## CaAgGaF6 (P-31c)
DFT (r2SCAN) results
effective mass of holes in the a–b plane: 8.6 m0
effective mass of holes in the c direction: 6.7 m0

## LaBSe3 (P2_1/c, monoclinic)
DFT (r2SCAN) results
effective hole mass parallel to a: 0.34 m0
hole effective mass along [010]: 1.1 m0
mh* (⊥ ab plane): 1.4 m0

## kremersite ((NH4)2FeCl5·H2O)
r2SCAN+U+rVV10 results
effective mass of holes in the c direction: 0.73 m0

## BiSb3Te6 (R3m, rhombohedral)
r2SCAN+rVV10 results
effective mass of holes in the a–b plane: 0.13 m0
effective mass of holes in the c direction: 0.35 m0

## MgBiCsI6 (P312, trigonal)
r2SCAN+rVV10 results
effective mass of holes in the a–b plane: 4.8 m0

## GaGeF5 (Immm, orthorhombic)
DFT (r2SCAN) results
effective hole mass parallel to a: 0.96 m0
effective mass of holes in the c direction: 2.1 m0
hole effective mass along [010]: 8.7 m0

## Hf2ON2 (P1)
DFT (r2SCAN) results
m*h (13° off [110]): 3.2 m0
m*h (12° off [101]): 4.1 m0
m*h (6° off [011]): 5.0 m0

## AlAg2CsF6 (R-3, rhombohedral)
DFT (r2SCAN) results
effective mass of holes in the a–b plane: 42 m0
effective mass of holes in the c direction: 30 m0

## NaSbH2Cl8 (C2/m, monoclinic)
r2SCAN+rVV10 results
hole effective mass along [010]: 4.3 m0
hole effective mass along [101]: 6.9 m0
m*h (15° off [10−1]): 8.7 m0

## MnAsO4 (P2_1/c, monoclinic)
r2SCAN+U results
mh* (14° from a*): 3.3 m0
hole effective mass along [010]: 3.8 m0
mh at 14° to [001]: 10 m0

## TiAgF5 (C2/c, monoclinic)
DFT (r2SCAN) results
hole effective mass along [010]: 1.3 m0
mh at 5° to [001]: 10 m0
mh* (5° from a*): 19 m0

## Ba3In2H6P6O18 (R-3, rhombohedral)
DFT (r2SCAN) results
effective mass of holes in the a–b plane: 5.0 m0
effective mass of holes in the c direction: 3.5 m0

## Rb8Br5Cl3 (R-3m)
r2SCAN+rVV10 results
effective mass of holes in the a–b plane: 5.5 m0
effective mass of holes in the c direction: 12 m0

## In2CrNpO8 (Cmmm)
DFT (r2SCAN) results
effective mass of holes in the c direction: 4.5 m0
effective hole mass parallel to a: 4.6 m0
hole effective mass along [010]: 8.2 m0

## Y4(Te4O10)(SO4)4 (P-1)
DFT (r2SCAN) results
hole eff. mass (2° from ab-plane normal): 4.0 m0
effective hole mass along a direction 4° from the a axis: 7.1 m0
hole effective mass at 4° from the normal to the ac plane: 15 m0

## ULi3Te4 (P2/c, monoclinic)
r2SCAN+rVV10 results
hole effective mass along [101]: 0.53 m0
hole effective mass along [010]: 0.59 m0
hole effective mass along [10−1]: 16 m0